Computed values

formula & space group & case & method & κ-weighted median phonon group velocity for transport along the least conductive direction [km/s] & median heat-carrier lifetime in the least thermally conductive direction [ps] \\
\hline
C54 titanium digermanide & Fddd & evaluated at temperature T = 600 K & r²SCAN & 2.7 & 8.5 \\